First-principles data

RbSeO2F (P2_1/m), (001)-plane biaxial strain: +0.8%; PBEsol; average volume per atom: 20.2 Å³ per atom